Simulation summary

Q: What does PET-OMAD-S (machine-learned potential) give for TaIn3 in P4/mmm (remark: doubtful: the cell and its end members may not have kept one structure)?
A: The ΔH$_{mix}$ from the Im$\bar{3}$m end members Ta and In is 272.0 meV per atom.